Computed values

Crystal	Space group	Case	Theory	Result
rhombohedral ordered Ta<sub>0.5</sub>Nb<sub>0.5</sub>C	R-3m, rhombohedral	ε_[11-20] = +3%, uniaxial	PBEsol	N(E) within ~0.2 eV of E<sub>F</sub> 0.348 states/eV per atom; Fermi velocity averaged over the Fermi surface 7.307 10⁵ m/s; strain energy E<sub>s</sub> 14.99 meV/atom; tension-positive uniaxial stress 14.42 GPa
hexagonal CuIr	P-6m2, hexagonal	-	MACE-MPA-0 (machine-learned potential)	formation enthalpy 0.10 eV atom⁻¹
Ga2AlN3	I-4m2	-	MACE-MPA-0+D3(BJ) (machine-learned potential)	V/N 11.1 Å^3/atom
orthorhombic Hf<sub>3</sub>Si<sub>4</sub>N<sub>7</sub>	Immm, orthorhombic	-	vdW-DF2	N(E) within ~0.4 eV of E<sub>F</sub> 0.259 states/eV per atom